[HSE06] Ag5Ga4 (I4/mmm), (110) surface, 21.0 Å film: density of states within about 0.2 eV of the Fermi level = 0.276 states/eV per atom
[r2SCAN+rVV10] Ge₃Sb₂SeTe₅ (Cm), point defect V_Te⁰ (site 5 of 5), 33-atom cell: density of states within about 0.4 eV of the Fermi level = 0.375 states/eV per atom
[LDA+U] DyAgSn (P63mc), (10-10) surface, 4.1 Å film: spin polarisation near the Fermi level = -34.20 %, largest spin moment on one atom = 5.081 μB
[r2SCAN] MgCdZn₂Se₂S₂ (Cm): calculated band gap = 1.78 eV
[HSE12s] PtCu₂ (P3̄m1), (101̄0) surface, 11.6 Å film: calculated band gap = 0.00 eV
[r2SCAN] BaWFeP₂ (I4̄m2): formation energy = -0.69 eV/atom
[PBEsol] Ga₃Al₂Sb₅ (C2), (1 0 0) surface, 14.5 Å film: electron affinity = 4.37 eV
[LDA] WMo2Cr (P4mm): density of states within about 0.2 eV of the Fermi level = 0.630 states/eV per atom, mean Fermi velocity = 4.022 10⁵ m/s
[r2SCAN] ullmannite-type IrBiS, point defect Sn_Bi, 1 in 16: lattice constant a = 6.178 Å, mean distance from the doped site to its 4 nearest neighbours = 2.640 Å, change in volume per atom = -0.369 %
[HSE06] Ga₄AlP₄As (I4̄), point defect Fᵢ⁰, 30-atom cell, from the pure elements (remark: doubtful: it includes the strain energy of another functional's geometry): formation energy = -0.64 eV
[r2SCAN] ZrNiAuAl (P3̄m1), (101̄0) surface, 11.0 Å film: density of states within about 0.2 eV of the Fermi level = 0.599 states/eV per atom
[r2SCAN+rVV10] MgLu2TiO6 (P21/c), Bi substituting for Ti, 1 in 4: net spin moment of the cell = 1 μB, largest spin moment on one atom = 0.175 μB
[HSE06] Sc2Zn3Al (P63/mmc), neutral Zn vacancy, 36-atom cell: density of states within about 0.4 eV of the Fermi level = 0.571 states/eV per atom
[HSE03] Al₄Co₄Ni₄CuAg₃ (Immm) (remark: doubtful: it relaxed to a cell whose proportions differ from the given one's by over 8%): calculated band gap = 0.00 eV
[r2SCAN] MoSn₂O₆ (P4₂/mnm), (0 0 1) surface, 4.9 Å film (remark: doubtful): largest spin moment on one atom = 0.149 μB
[r2SCAN+rVV10] Sr₄CaS₅ (I4/mmm), (1 0 0) surface, 6.3 Å film: calculated band gap = 1.67 eV
[PBEsol] Zn2SeTe (P3m1), In substituting for Zn (next to 1 Se and 3 Te), 1 in 18 (remark: doubtful): substitution energy = 1.26 eV
[PBEsol] Sr₂CaBN₃ (P4/mmm), (1 1 0) surface, 13.0 Å film: ionization potential = 2.59 eV
[r2SCAN] Nb₃CN₂ (P2₁): shortest distance between two atoms = 2.190 Å
[PBEsol] Ni2Si (Pmmn), (010) surface, 9.4 Å film: work function = 5.05 eV [measured: Ni2Si (Pnma): work function 4.79 eV (polycrystal)]
[PBEsol] Ba₄In₂Te₅Se₃ (P1) (remark: doubtful: the cell and its end members may not have kept one structure): energy of mixing from Ba2InTe4 and Ba2InSe4 in the P21/m structure = 17.64 meV/atom
[HSE06] In₅As₄Sb (Imm2), (1 0 0) surface, 6.6 Å film: calculated band gap = 0.94 eV
[LDA] Sn₂GeSi (P3̄m1), (101̄0) surface, 7.3 Å film, hydrogen-capped: density of states within about 0.2 eV of the Fermi level = 0.054 states/eV per atom
[PBEsol] CsIBr₂ (R3̄m), (101̄0) surface, 7.4 Å film: electron affinity = 4.04 eV